Calculated properties

Calculations on a single Mo adatom at a B step (with a triangular microfacet) of Mg(0001) with r²SCAN+rVV10 (remark: the adatom is metastable, as it's lower once it enters or rearranges the surface; functionals disagree on its spin) yield a nearest-neighbor Mg distance at the step foot of 2.84 Å and a Hirshfeld spin moment, absolute value, at the step's foot of 4.16 Bohr magnetons.